Calculated properties

According to r²SCAN, Pb₃Pt₂Sn₃O₁₆(001) (P2, No. 3) has a γ_surf of 1.5 J/m2. At the r²SCAN level, LaCo5Si3 (Cmcm) shows a lowest energy change on exchanging the positions of two dissimilar atoms of 1.81 eV. At the r2SCAN+rVV10 level, CsAsS₆ (Pmn2₁, No. 31) (face: (1 1 3)) shows a flatness of the equilibrium crystal habit of 1.01 and an A({113})/A_total from the Wulff construction of 0.0 %. At the r2SCAN+rVV10 level, Li₂Ba₂AgAsTe₂(0001) (P3m1, No. 156) shows a γ_surf of 0.5 J/m2.